KFeO2 (Pna21) was studied in r2SCAN+U, where its largest longitudinal piezoelectric stress coefficient equals 0.35 C/m², its largest longitudinal piezoelectric strain coefficient equals 11.2 pC/N, its largest piezoelectric shear coefficient equals 20.2 pC/N, its hydrostatic piezoelectric coefficient equals 4.1 pC/N, its least principal strain coefficient in a field along the polar axis equals -11.2 pC/N and its largest transverse coefficient e31,f of a clamped film equals 0.58 C/m².
Within r²SCAN, Na6Be3(BO3)4 (R3c) is found to have a largest longitudinal piezoelectric stress coefficient of 0.21 C/m², a largest longitudinal piezoelectric strain coefficient of 2.8 pC/N, a largest longitudinal piezoelectric voltage coefficient of 55.5 mV m/N, a largest piezoelectric shear coefficient of 5.1 pC/N, a hydrostatic piezoelectric coefficient of 1.9 pC/N and a largest coupling of a longitudinal thickness vibration of 0.7 %.
Sc6Ti2O13 (Amm2) was studied in LDA, where its largest longitudinal piezoelectric stress coefficient equals 0.39 C/m², its largest longitudinal piezoelectric strain coefficient equals 3.5 pC/N, its largest longitudinal piezoelectric voltage coefficient equals 19.7 mV m/N, its largest piezoelectric shear coefficient equals 8.1 pC/N, its hydrostatic piezoelectric coefficient equals 2.1 pC/N and its largest coupling of a longitudinal thickness vibration equals 0.4 %.
Within r2SCAN+U, MgNiP2O7 (P1) is found to have a largest longitudinal piezoelectric stress coefficient of 0.83 C/m², a largest longitudinal piezoelectric strain coefficient of 9.2 pC/N, a largest piezoelectric shear coefficient of 18.4 pC/N, a hydrostatic piezoelectric coefficient of 1.8 pC/N and a largest transverse coefficient e31,f of a clamped film of 1.20 C/m².
Within r2SCAN+U, Li6Mg3CrGe2O12 (P1) is found to have a largest longitudinal piezoelectric stress coefficient of 1.15 C/m², a largest longitudinal piezoelectric strain coefficient of 15.2 pC/N, a largest piezoelectric shear coefficient of 18.5 pC/N, a hydrostatic piezoelectric coefficient of 2.9 pC/N and a largest transverse coefficient e31,f of a clamped film of 0.99 C/m².
Sc4TiO8 (Amm2) was studied in r²SCAN, where its largest longitudinal piezoelectric stress coefficient equals 0.90 C/m², its largest transverse coefficient e31,f of a clamped film equals 2.30 C/m², its hydrostatic piezoelectric coefficient equals 0.6 pC/N and its least principal strain coefficient in a field along the polar axis equals -1.6 pC/N.
K2Mg3Te4 (Cm) was studied in r2SCAN+rVV10, where its largest longitudinal piezoelectric stress coefficient equals 0.16 C/m², its largest longitudinal piezoelectric strain coefficient equals 7.9 pC/N, its largest longitudinal piezoelectric voltage coefficient equals 99.0 mV m/N, its largest coupling of a longitudinal thickness vibration equals 1.1 %, its largest transverse coefficient e31,f of a clamped film equals 0.22 C/m² and its largest harvesting figure e31,f²/ε equals 0.6 GPa.
Within PBEsol, Rb6BaSnNb6O21 (R3) is found to have a largest longitudinal piezoelectric stress coefficient of 8.52 C/m², a largest longitudinal piezoelectric strain coefficient of 178.7 pC/N, a largest longitudinal piezoelectric voltage coefficient of 85.2 mV m/N, a largest piezoelectric shear coefficient of 354.1 pC/N, a hydrostatic piezoelectric coefficient of 26.2 pC/N and a largest coupling of a longitudinal thickness vibration of 50.4 %.
Within r²SCAN, CaMg5Ta2O2N6 (Pc) is found to have a largest longitudinal piezoelectric stress coefficient of 5.47 C/m², a largest longitudinal piezoelectric strain coefficient of 63.2 pC/N, a largest longitudinal piezoelectric voltage coefficient of 134.4 mV m/N, a largest piezoelectric shear coefficient of 121.9 pC/N, a hydrostatic piezoelectric coefficient of 11.0 pC/N and a largest coupling of a longitudinal thickness vibration of 34.2 %.
Within PBEsol, BiGaO3 (R3c) is found to have a largest longitudinal piezoelectric stress coefficient of 4.31 C/m², a largest longitudinal piezoelectric strain coefficient of 68.2 pC/N, a largest longitudinal piezoelectric voltage coefficient of 106.8 mV m/N, a largest piezoelectric shear coefficient of 131.0 pC/N, a hydrostatic piezoelectric coefficient of 23.4 pC/N and a largest coupling of a longitudinal thickness vibration of 27.8 %.
KNa5(PO4)2 (P21) was studied in r²SCAN, where its largest longitudinal piezoelectric stress coefficient equals 0.50 C/m², its largest longitudinal piezoelectric strain coefficient equals 12.3 pC/N, its largest longitudinal piezoelectric voltage coefficient equals 226.6 mV m/N, its largest piezoelectric shear coefficient equals 22.8 pC/N, its hydrostatic piezoelectric coefficient equals 1.1 pC/N and its largest coupling of a longitudinal thickness vibration equals 6.2 %.
Sc2O3 (Pna21) was studied in r²SCAN, where its largest longitudinal piezoelectric stress coefficient equals 1.23 C/m², its largest longitudinal piezoelectric strain coefficient equals 22.3 pC/N, its largest longitudinal piezoelectric voltage coefficient equals 112.0 mV m/N, its largest piezoelectric shear coefficient equals 30.9 pC/N, its hydrostatic piezoelectric coefficient equals 0.7 pC/N and its largest coupling of a longitudinal thickness vibration equals 4.6 %.